DFT results

* Ba3ZnSb2O9 in P63/mmc: HSE06+D3 static dielectric constant κ 19.0; vs experiment: static permittivity 13 (ceramic, at 7.7 GHz)